When gaseous BMe2(tBu)⁺ (doublet, cation of: (tert-butyl)dimethylborane) is calculated with ωB97X-D3(BJ), the shortest B-C distance (center to ligand) is 1.531 Å, the longest B-C distance (center to ligand) is 1.978 Å, the smallest C-B-C angle is 111 degrees and the largest C-B-C angle is 137 degrees.